Simulation summary

With r²SCANh, we obtain for Al4TiO8 in C2/m, No. 12 an electronic permittivity of 3.35, a lowest optical vibration at Γ of 109 cm⁻¹ and a highest vibration at Γ, with the longitudinal shift of 943 cm⁻¹.
Calculations on Al5As3Se3 in Pmm2, No. 25 with r²SCANh yield an electronic permittivity of 6.39, a lowest optical vibration at Γ of 54 cm⁻¹ and a highest vibration at Γ, with the longitudinal shift of 435 cm⁻¹.
Calculations on trirutile Cr2WO6 with HSE06, on the structure from r²SCAN yield an electronic permittivity of 5.65.
Calculations on Er3O4Cl in Cmcm, No. 63 with r²SCAN yield an electronic permittivity of 3.58, a lowest optical vibration at Γ of 44 cm⁻¹ and a highest vibration at Γ, with the longitudinal shift of 660 cm⁻¹.
Calculations on MnFeGaO4 in Imma with HSE06, on the structure from r²SCAN+U yield an electronic permittivity of 4.51.
With r²SCAN, we obtain for ScAl3N4 in Amm2 an electronic permittivity of 4.92, a lowest optical vibration at Γ of 182 cm⁻¹ and a highest vibration at Γ, with the longitudinal shift of 852 cm⁻¹.
With HSE06, we obtain for Ruddlesden-Popper Ba2PbO4 in I4/mmm an electronic permittivity of 4.28, a lowest optical vibration at Γ of 68 cm⁻¹ and a highest vibration at Γ, with the longitudinal shift of 630 cm⁻¹.
Calculations on SrNi2V2O8 in I41cd with HSE06, on the structure from r²SCAN+U yield an electronic permittivity of 4.19.
Calculations on Ba2Sn3O8 in C2/m, No. 12 with r²SCAN0 yield an electronic permittivity of 3.24, a lowest optical vibration at Γ of 97 cm⁻¹ and a highest vibration at Γ, with the longitudinal shift of 666 cm⁻¹.
Calculations on Sr2SnO4 in Cmce with HSE06 yield an electronic permittivity of 3.49, a lowest optical vibration at Γ of -23 cm⁻¹ and a highest vibration at Γ, with the longitudinal shift of 768 cm⁻¹.
With r²SCANh, we obtain for ZrSn(BO3)2 in R-3, No. 148 an electronic permittivity of 4.07, a lowest optical vibration at Γ of -26 cm⁻¹ and a highest vibration at Γ, with the longitudinal shift of 1377 cm⁻¹.
Calculations on Li2ZnGeO4 (lithium zinc orthogermanate) in Pc, No. 7 with r²SCAN yield an electronic permittivity of 3.09, a lowest optical vibration at Γ of 116 cm⁻¹, a highest vibration at Γ, with the longitudinal shift of 814 cm⁻¹ and a mean frequency of the polar vibrations of 382 cm⁻¹.
With r²SCAN, we obtain for BaLu2O4 in Pnma, No. 62 an electronic permittivity of 4.10, a lowest optical vibration at Γ of 51 cm⁻¹, a highest vibration at Γ, with the longitudinal shift of 581 cm⁻¹, a lowest polar vibration of 123 cm⁻¹ and a static birefringence of 0.295.
With r²SCAN, we obtain for β-GeSe2 in P21/c an electronic permittivity of 5.71.
Calculations on thortveitite-type indium digermanate with HSE06 yield an electronic permittivity of 3.38, a lowest optical vibration at Γ of 44 cm⁻¹ and a highest vibration at Γ, with the longitudinal shift of 1074 cm⁻¹.
With HSE06, on the structure from r²SCAN+U, we obtain for CoTa2O6 (cobalt(II) tantalate) in P42/mnm, No. 136 an electronic permittivity of 4.81.
With r²SCAN, we obtain for Ag2SiTe2Se in Cmc21, No. 36 an electronic permittivity of 9.71.
Calculations on PaSbO5 in C2/c with HSE06 yield an electronic permittivity of 3.98, a lowest optical vibration at Γ of 101 cm⁻¹ and a highest vibration at Γ, with the longitudinal shift of 932 cm⁻¹.
With HSE06, on the structure from r²SCAN+U, we obtain for cupric molybdate-III in P-1, No. 2 an electronic permittivity of 5.25.
With r²SCANh, we obtain for Ca2HoTaO6 in P21/c, No. 14 an electronic permittivity of 3.90, a lowest optical vibration at Γ of 77 cm⁻¹ and a highest vibration at Γ, with the longitudinal shift of 807 cm⁻¹.
Calculations on Y2MoO6 in C2/c, No. 15 with r²SCAN+U yield an electronic permittivity of 4.36, a lowest optical vibration at Γ of 93 cm⁻¹, a highest vibration at Γ, with the longitudinal shift of 880 cm⁻¹, a lowest polar vibration of 93 cm⁻¹ and a static birefringence of 1.00.
With r²SCANh, we obtain for huntite-type yttrium gallium borate in R32, No. 155 an electronic permittivity of 3.22, a lowest optical vibration at Γ of 48 cm⁻¹ and a highest vibration at Γ, with the longitudinal shift of 1462 cm⁻¹.
With r²SCAN, we obtain for LiNbO3-type magnesium metastannate an electronic permittivity of 3.74, a lowest optical vibration of 195 cm⁻¹ and a highest vibration at Γ, with the longitudinal shift of 728 cm⁻¹.
Calculations on MgHgGe2P4 in I-4, No. 82 with r²SCANh yield an electronic permittivity of 9.94, a lowest optical vibration at Γ of 63 cm⁻¹ and a highest vibration at Γ, with the longitudinal shift of 410 cm⁻¹.